a-InGaZnO4 cooled at a rate of 270 × 10¹² K/s, Ga atom (neighbours O at 1.85, 1.91, 1.96 and 2.06 Å; H at 1.67 Å; nearest metal Zn at 3.05 Å; 1.67 Å from the defect) at interstitial H (charge -1; as H on metal; nearest metals Ga at 1.7 Å, In at 2.3 Å, Ga at 2.5 Å, Ga at 2.6 Å and Zn at 3.1 Å)
functional: LAK ΔSCF on r2SCAN geometries
remark: not checked against measurements; a learned potential made the glass; usually not the lowest form at this charge; without the cell's charged background, about 0.2 eV higher per unit of positive charge
Ga 2p core-level binding energy shift relative to the Ga average in the defect-free film: -0.62 eV